compound  symmetry  system  functional  DOS near EF (about ±0.4 eV) [states/eV per atom]
Mg3YCu8  Cm, #8  V_Cu^0 center (site 2 of 4), 36-atom cell  HSE06  0.384
La4Al3O10  I4/mmm, #139  -  r2SCAN+D3(BJ)-ATM  0.150
TaSi4C5  P3m1  Ga substituting for Ta, 1 in 4  r2SCAN  0.075
ordered Ta0.4375Nb0.5625  Pm-3m, #221  -  HISS  1.113
Sc2Rh5B2Si  P4/mbm, #127  Ge_Si center, 1 in 4  r2SCAN+SOC  0.250
Ti4ZnInO2  P-6m2  Sn substituting for Ti (site 1 of 2), 1 in 16  r2SCAN  0.600
In3Sn5  Pmmm, #47  -  PBEsol  0.507
V6IrGe  Pm-3, #200  -  optB88-vdW  1.070